Calculated properties

Calculations on NaAgTeI6 [R3] with TASK (remark: doubtful) yield an electron effective mass of 2.53 m_e.

Calculations on Ta8AgAu3 [P1] with DFT (PBEsol) (remark: doubtful: it relaxed to a cell whose proportions differ from the given one's by over 8%) yield an atomic volume of 17.4 Å³/atom.

Calculations on a neutral H interstitial in LaAgOSe [P4/nmm] (32-atom cell) with DFT-LDA yield a calculated max. energy gap near E_F of 1.075 eV and a calculated energy separation between the highest filled and lowest empty states of 0.000 eV.

With HISS, we obtain for a slab model of the (11-20) surface of Mg4Pt2GaGe (about 11 Å thick (on the ordered crystal's own axes), with Cd for the outermost Mg) a vacuum work function of 4.56 eV.

Calculations on a HfCuSi2(100) slab [P4/nmm] (9.1 Å film) with DFT (PBEsol) yield a surface energy γ of 2.22 J/m^2.

With DFT-LDA, we obtain for Mg2Sc2Zr [I4/mmm] a DOS near E_F (about ±0.2 eV) of 0.990 states/eV per atom.

With HSE06 hybrid DFT, we obtain for vanadium replacing Ta (8-fold site) in Ta2NbW4 [Cm] (1 in 8) a DOS near E_F (about ±0.4 eV) of 0.564 states/eV per atom.

Calculations on a CaZr4Zn5(110) slab [P4/mmm] (4.7 Å film) with r2SCAN+SOC yield a DOS near E_F (about ±0.2 eV) of 0.983 states/eV per atom.

With r2SCAN meta-GGA, we obtain for a neutral P-on-Ga antisite in GaAl3P2As2 [Amm2] (32-atom cell, from the pure elements) a ΔE_f of 2.89 eV.

Calculations on a MgOsO4(010) slab [Cmmm] (13.0 Å film) with r2SCAN+D3(BJ) yield a vacuum work function of 5.97 eV.

With DFT-LDA, we obtain for IrSnSe [P21/c] a calculated smallest valence-to-conduction band gap at the same k-point of 0.820 eV.

With vdW-DF2, we obtain for a V9Ir(100) slab [C2/m] (18.0 Å film) a vacuum work function of 3.52 eV.

Calculations on a neutral In interstitial in ZnInGaSe3Te [P1] (35-atom cell) with r2SCAN meta-GGA yield a largest displacement magnitude among host-lattice atoms of 0.608 Å.

Calculations on neutral antisite Hf on the Mg sublattice (HfMg) in MgHfPd2 [P63/mmc] (32-atom cell, from the pure elements) with OFR2 (remark: doubtful: it includes the strain energy of another functional's geometry) yield a ΔE_f of 0.25 eV.

Calculations on a neutral Cu-site vacancy (VCu) in PtPd4Cu4 [I4/mmm] (27-atom cell, from the pure elements) with r2SCAN meta-GGA yield a ΔE_f of 1.45 eV.

With DFT-LDA, we obtain for a GaAl2As2Sb(010) slab [Imm2] (6.2 Å film) a calculated band gap of 0.00 eV.